{"compound": "YbZnPb", "space_group": "#186", "method": "r2SCAN+rVV10", "remark": "doubtful", "density of states within about 0.2 eV of the Fermi level [states/eV per atom]": 1.002}
{"compound": "NbPd", "space_group": "#123", "system": "(110) slab, film 5.9 angstroms in thickness", "method": "GGA-PBEsol", "density of states within about 0.2 eV of the Fermi level [states/eV per atom]": 0.894}
{"compound": "BaCo₂Ga₅", "space_group": "#71", "system": "(010) slab, film 10.3 angstroms in thickness", "method": "HSE", "remark": "doubtful", "density of states within about 0.2 eV of the Fermi level [states/eV per atom]": 0.299}
{"compound": "Nb3In", "space_group": "P4/mmm", "method": "HSE", "density of states within about 0.2 eV of the Fermi level [states/eV per atom]": 0.476}
{"compound": "LaCu2P2", "space_group": "I4/mmm", "system": "(100) surface, 11.6 Å film", "method": "GGA-PBEsol", "density of states within about 0.2 eV of the Fermi level [states/eV per atom]": 0.330}
{"compound": "ZrPtGe", "space_group": "P63mc", "method": "LDA", "density of states within about 0.2 eV of the Fermi level [states/eV per atom]": 0.260}
{"compound": "Zr₂ZnAl", "system": "(010) surface slab, thickness ≈ 8 Å, indices referred to the ordered cell, Ga substituted for the outermost Al", "method": "GGA-PBEsol", "density of states within about 0.2 eV of the Fermi level [states/eV per atom]": 1.296}
{"compound": "YbNi₂P₂", "space_group": "#139", "method": "HISS", "density of states within about 0.2 eV of the Fermi level [states/eV per atom]": 0.278}
{"compound": "LaPdGaAl", "space_group": "R3m", "system": "(11-20) surface, 6.4 Å film", "method": "LDA", "density of states within about 0.2 eV of the Fermi level [states/eV per atom]": 0.916}
{"compound": "ZrAu₂Ga", "space_group": "#225", "method": "HISS", "remark": "doubtful", "density of states within about 0.2 eV of the Fermi level [states/eV per atom]": 0.263, "mean Fermi velocity [10⁵ m/s]": 9.249}
{"compound": "Ba₂NiO₄", "space_group": "#139", "system": "(001) slab, film 19.3 angstroms in thickness", "method": "LDA", "density of states within about 0.2 eV of the Fermi level [states/eV per atom]": 1.104}
{"compound": "Zr₄CrZn₃", "space_group": "#123", "system": "(110) slab, film 11.6 angstroms in thickness", "method": "LDA", "density of states within about 0.2 eV of the Fermi level [states/eV per atom]": 0.908, "spin polarisation near the Fermi level [%]": -8.22, "largest spin moment on one atom [μB]": 1.833}